C6* (ring) → C6* (chain) on Rh(211), chain-C6: a chain of bare carbon atoms, ring-C6: a ring of bare carbon atoms
functional: rev-vdW-DF2
d(C–C) at the saddle point for the bond being cleaved: 2.14 Å
magnitude of the TS imaginary frequency with the slab atoms held fixed: 446 cm-1
transition-state net Bader charge of the adsorbate: -1.18 e
ΔZPE‡ (forward): -0.06 eV

the reaction cyclo[C(CH(CH)(CH2))CCHC(CH3)(O)CCH]* → CH3C(O)CCHC(CCH)CH(CH)CH2* on Ru(10-15)
functional: rev-vdW-DF2
d(C–C) at the saddle point for the bond being cleaved: 2.20 Å
magnitude of the TS imaginary frequency with the slab atoms held fixed: 548 cm-1
transition-state net Bader charge of the adsorbate: -1.68 e
ΔZPE‡ (forward): -0.09 eV

dissociation step *CHCCHCCH → *CHCCH + *CHC on the (321) facet of Mo
functional: rev-vdW-DF2
d(C–C) at the saddle point for the bond being cleaved: 1.95 Å
magnitude of the TS imaginary frequency with the slab atoms held fixed: 355 cm-1
transition-state net Bader charge of the adsorbate: -2.77 e
ΔZPE‡ (forward): -0.11 eV

CCHCH(C)O(ads) → CCHCHO(ads) + C(ads) on Ir(111)
functional: rev-vdW-DF2
d(C–C) at the saddle point for the bond being cleaved: 1.92 Å
magnitude of the TS imaginary frequency with the slab atoms held fixed: 368 cm-1
transition-state net Bader charge of the adsorbate: -0.96 e
ΔZPE‡ (forward): -0.05 eV